Ruddlesden-Popper Sr4Zr3O10, (001) film at -2% biaxial strain, space group P21/c, the ideal Ruddlesden-Popper cell's axes a ≤ b / PBEsol on r²SCAN+rVV10 geometries (remark: not checked against measurements; the Ruddlesden-Popper cell can't hold tilts that may lower it) / mean Born effective charge of Sr along a 2.42 e / mean Born effective charge of Sr along b 2.42 e / mean Born effective charge of Sr along c 2.66 e / mean Born effective charge of Zr along a 5.95 e / mean Born effective charge of Zr along b 5.95 e / mean Born effective charge of Zr along c 5.39 e